Computed values

At the optB88-vdW//rev-vdW-DF2 level, the reaction C2* → 2 C* on Ru(10-11) (remark: the same calculation in rev-vdW-DF2 missed its lab check) shows an activation barrier from the adsorbed reactant of 0.65 eV.

At the RPBE//rev-vdW-DF2 level, the reaction Si(CH3)2(N(CH3)2)* → Si(CH3)(N(CH3)2)* + CH3* on Mo(110) shows an activation barrier from the adsorbed reactant of 0.63 eV.

According to optB88-vdW//rev-vdW-DF2, the reaction Ta(N(CH3)2)2(NH)* → Ta(HN(CH3)2)(N(CH3)2)N* on N-terminated ε-TaN(10-11) (remark: the same calculation in rev-vdW-DF2 missed its lab check) has an activation barrier from the adsorbed reactant of 1.66 eV.

At the r2SCAN+rVV10//rev-vdW-DF2 level, splitting of chemisorbed MoBr₃ into adsorbed MoBr₂ and a bromine adatom on Si-terminated MoSi₂(112) with the tetragonal structure (remark: the same calculation in rev-vdW-DF2 missed its lab check) shows an activation barrier from the adsorbed reactant of 0.08 eV.

At the optB88-vdW//rev-vdW-DF2 level, the reaction CHCHCHCC* → CHCHCH* + C2* on Ni/Si-terminated NiSi(111) (remark: the same calculation in rev-vdW-DF2 missed its lab check) shows an activation barrier from the adsorbed reactant of 1.54 eV.

According to RPBE//rev-vdW-DF2, the dissociation of BHN(C(CH₃)(NCH₃))(CH₃)* into Me-amd* and BH* on Ir(111) (Me-amd: N,N'-dimethylacetamidinate) has an activation barrier from the adsorbed reactant of 0.29 eV.

At the optB88-vdW//rev-vdW-DF2 level, the reaction Co(Cp)* → Co* + (Cp)* on Si-terminated CoSi2(111) (remark: the same calculation in rev-vdW-DF2 missed its lab check) shows an activation barrier from the adsorbed reactant of 1.29 eV.

According to RPBE//rev-vdW-DF2, the reaction SiClI* → SiCl* + I* on Si-terminated TiSi(210) (axes b < c < a) has an activation barrier from the adsorbed reactant of 0.15 eV.

At the r2SCAN+rVV10//rev-vdW-DF2 level, the dissociation step *RhCl(CO) → *RhCl + *CO on O/Rh(111) with 7.9 O atoms per nm² already on the surface (1.01 nm² surface supercell) (remark: the same calculation in rev-vdW-DF2 missed its lab check on clean surfaces' barriers; the layer rearranges into a higher form than its reference, and a lower one may exist; the barrier may be too high, as the path starts above the reactants' lowest state; the search may have missed a lower arrangement of the layer; the slab's lower magnetic state isn't used) shows an activation barrier from the adsorbed reactant of 1.09 eV and a reverse activation barrier from the separately adsorbed products of 0.74 eV.

According to rev-vdW-DF2, the reaction TiBr3* → TiBr2* + Br* on Si/Ti-terminated C54-TiSi2(131) (axes a < b < c) (remark: this method missed its lab check) has an activation barrier from the adsorbed reactant of 0.49 eV.

According to optB88-vdW//rev-vdW-DF2, the reaction SiHF3* → SiF3* + H* on Si-terminated Mo3Si(110) (remark: the same calculation in rev-vdW-DF2 missed its lab check) has an activation barrier from the adsorbed reactant of 0.01 eV and an energy of the transition state relative to the gas-phase reactant of -0.73 eV.

At the rev-vdW-DF2 level, *AlH₃Cl → *AlH₃ + *Cl on the Al/Sc-terminated Al₃Sc(111) facet (remark: this method missed its lab check) shows an activation barrier from the adsorbed reactant of 0.25 eV.

At the r2SCAN+rVV10//rev-vdW-DF2 level, the Al(C₂H₅)Cl₂* → AlCl₂* + C₂H₅* reaction on aluminum-terminated γ-TiAl(110) (remark: the same calculation in rev-vdW-DF2 missed its lab check; only an estimate, as no saddle converged; the slab's lower magnetic state isn't used) shows an activation barrier from the adsorbed reactant of 0.39 eV and an energy of the transition state relative to the gas-phase reactant of -1.55 eV.

At the optB88-vdW//rev-vdW-DF2 level, the decomposition of surface-bound WOCl₃ to surface-bound WCl₃ and oxygen adatom on W(110) (remark: the same calculation in rev-vdW-DF2 missed its lab check; the saddle has no imaginary mode on a rigid slab; further bonds break past the saddle) shows an activation barrier from the adsorbed reactant of 0.64 eV.

According to RPBE//rev-vdW-DF2, the reaction Mo(CH3NCH2)(N(CH3)2)* → Mo(N(CH3)2)* + CH3NCH2* on Mo/N-terminated β-Mo2N(001) (remark: the saddle has no imaginary mode on a rigid slab) has an activation barrier from the adsorbed reactant of 1.40 eV.

According to r2SCAN+rVV10//rev-vdW-DF2, CH₃NC(CH₃)NC(a) → CH₃CNCH₃(a) + CN(a), NiAl(110), Al/Ni termination (remark: the same calculation in rev-vdW-DF2 missed its lab check) has an activation barrier from the adsorbed reactant of 0.60 eV.